Simulation summary

We ran RPBE on a single Zr adatom at a close-packed step of V(110) and found that its energy at the lower step edge relative to the terrace is -0.854 eV.
We ran RPBE on a single Nb adatom at a B step (with a triangular microfacet) of Cu(111) (remark: the adatom is metastable, as it's lower once it enters or rearranges the surface; functionals disagree on its spin) and found that its energy at the lower step edge relative to the terrace is -0.902 eV.
When a single Ti adatom at a close-packed step of Ir(100) is calculated with DFT-PBEsol, the energy at the lower step edge relative to the terrace is -0.362 eV.
When an isolated Zn adatom at the A-type step (square microfacet) of Ag(111) is calculated with r2SCAN+rVV10, the energy at the lower step edge relative to the terrace is -0.528 eV.
When an isolated Hf adatom at the A-type step (square microfacet) of Al(111) is calculated with DFT-PBEsol (remark: the adatom is metastable, as it's lower once it enters or rearranges the surface), the energy at the lower step edge relative to the terrace is -1.235 eV.
We ran RPBE on an isolated Ru adatom at the A-type step (square microfacet) of Au(111) (remark: the adatom is metastable, as it's lower once it enters or rearranges the surface) and found that its energy at the lower step edge relative to the terrace is -0.885 eV.
We ran RPBE on an adsorbed Ti monomer at a type-B step (triangular microfacet) on Os(0001) and found that its energy at the lower step edge relative to the terrace is -0.505 eV.
When an isolated Zn adatom at the A-type step (square microfacet) of Hf(0001) is calculated with RPBE (remark: the slab's magnetism may be an artefact), the energy at the lower step edge relative to the terrace is -0.334 eV.
When a single Nb adatom at a close-packed step of W(110) is calculated with r2SCAN+rVV10 (remark: the slab's magnetism may be an artefact), the energy at the lower step edge relative to the terrace is -0.749 eV.